Simulation summary

Formula  Symmetry  Theory  Remark  Magnetic moment [μ_B/atom]
YNb2O5N  Pnma  r²SCAN  -  0.0
Li2PtIn8  No. 123  r²SCAN  -  0.0
Eu2Pd3AuGe4  No. 115  r²SCAN  -  0.0
SiTe  Cmc21  r²SCAN  -  0.0
Fe3Al2  R-3m  r²SCAN  -  1.3
Ti2Zn2In  No. 65  r²SCAN  the magnetic order is undecided  0.0
NaLaTa2O7  No. 119  r²SCAN  -  0.0
ReMnRh6  P4/mmm  r²SCAN  -  0.0
Hg3Bi4Sb2  P-1  r2SCAN+rVV10  -  0.0
Cl  No. 64  rev-vdW-DF2  -  0.0
Mn3Se2S4  No. 14  r²SCAN  -  0.0
Rb2Al2O(OH)6  No. 41  r²SCAN  -  0.0
MgTaN2  I41/amd  r²SCAN  -  0.0
YNi2Si2  I4/mmm  r²SCAN  -  0.0
Nb3Co4B7  No. 63  r2SCAN+rVV10  the magnetic order is undecided  0.1
LuAl  No. 57  r²SCAN  -  0.0
CrB-type LaGa  Cmcm  r²SCAN  -  0.0
Ra2CuSeO6  No. 139  HSE  -  0.0
Hg2CdS3  No. 36  r2SCAN+rVV10  -  0.0
SrAl2As2O7  R-3  r²SCAN  -  0.0
Pd7Au3  No. 12  r²SCAN  the magnetic order is undecided  0.1
ZnTi4N3  No. 194  r²SCAN  -  0.0
Cs2LiTlF6  Fm-3m  r²SCAN  -  0.0
NbAu  No. 129  r²SCAN  the magnetic order is undecided  0.0
DyTi2Ir2  No. 139  r²SCAN  4f moments left out  0.0
KCaAsO4  Cmcm  r²SCAN  -  0.0
Sr3Cu2Fe2O5S2  No. 139  r²SCAN  -  0.0
V4AlSn  No. 65  r²SCAN  -  0.0
KLiS  No. 129  r2SCAN+rVV10  -  0.0
SrLaTe2  No. 164  r²SCAN  -  0.0
Li2BeSiO4  C2221  r²SCAN  -  0.0
NaMgVO4  No. 63  r²SCAN  -  0.0